Simulation summary

monoclinic Bi8Ga14HfRuO36 (space group P2) by r2SCANh -> mass per unit volume 7.34 g/cm3
rhombohedral Y5As6 (space group R-3m), no spin by DFT (r2SCAN) -> mass per unit volume 5.59 g/cm3, energy of cohesion 4.91 eV/atom, density of states at the Fermi energy 0.241 per eV per atom
cubic tungsten trisulfide (WS3) (space group Im-3) by DFT (r2SCAN) -> mass per unit volume 6.08 g/cm3, energy above the lowest-energy combination of other phases 315 meV atom⁻¹, energy of cohesion 4.56 eV/atom, density of states at the Fermi energy 0.06 per eV per atom
Ni2FeSb (space group P4/nmm) by DFT (r2SCAN) -> mass per unit volume 7.86 g/cm3, energy above the lowest-energy combination of other phases 148 meV atom⁻¹, energy of cohesion 4.16 eV/atom, density of states at the Fermi energy 0.61 per eV per atom